First-principles data

DFT-r2SCAN predicts that Mg2SeTe (P3m1) (strained +4.5% in shear between [0001] and [1-100]) (remark: without LO-TO splitting) has a maximum zone-center phonon frequency (no LO-TO splitting) of 296 cm^-1. MACE-MPA-0 (machine-learned potential) predicts that Cu2TaNbO6 (C2/m) has a heat of formation of -2.14 eV per atom. DFT-r2SCAN predicts that HfMoS3Te (P3m1) ((0001) in-plane biaxial strain of +0.8%) has a density of states within about 0.2 eV of the Fermi energy of 0.313 states/eV per atom. DFT-PBEsol predicts that Be3ZnSe4 (P-43m) (pressurized to 2.5 GPa) (remark: without LO-TO splitting) has a maximum zone-center phonon frequency (no LO-TO splitting) of 574 cm^-1. PET-MAD-S 1.6 (machine-learned potential) gives VWRh6 (P4/mmm) a mean atomic volume of 13.8 Å3/atom. DFT-PBEsol predicts that CoAg3Zn4 (P4/mmm) has an electron-phonon resistivity at 300 K of 6.6 micro-ohm cm. DFT-PBEsol gives Li2SiS3 (Cc) a Debye temperature (elastic) of 351.3 K. PET-MAD-S 1.6 (machine-learned potential) gives Mg2Cd3SeTe4 (R3m) (+2.4% (10-10) biaxial strain, out-of-plane dimension fixed) a softest optical mode frequency at q = 0 (negative if unstable) of 22.29 cm^-1.